## bare NiSi(010), in the setting Pnma, whose b is the shortest axis, surface Si atom (bonded to 4 Ni and Si, and to W of the adsorbate; 0.2 Å above the adsorbate-free surface's top heavy atom) beside reacted WOCl4 (split into Cl3OW (on Ni and Si) and Cl (on Si)), coverage 0.89 per nm²
r²SCAN+rVV10 results
remark: the thin slab distorts; the surface is metastable, as it has a lower form; other products may be lower
d$_{min}$(Si–Ni): 2.29 Å
largest bonded Si–Ni distance: 2.50 Å
bond length d(Si-Si): 2.53 Å
Si–W bond length to the adsorbate: 2.43 Å

## gas-phase ligand exchange between SiCl(CH$_3$)$_3$ and Al(CH$_3$)$_3$ to form Si(CH$_3$)$_4$ and Al(CH$_3$)$_2$Cl
transition-state theory with Eckart tunneling on PW6B95-D3(BJ)//ωB97X-D3(BJ) results
remark: not checked against measurements
decadic logarithm of the reaction rate constant in cm³ per molecule per second at 100 °C in the high-pressure limit: -27.6
decadic logarithm of the reaction rate constant in cm³ per molecule per second at 200 °C in the high-pressure limit: -25.0
decadic logarithm of the reaction rate constant in cm³ per molecule per second at 300 °C in the high-pressure limit: -23.3
decadic logarithm of the reaction rate constant in cm³ per molecule per second at 400 °C in the high-pressure limit: -22.0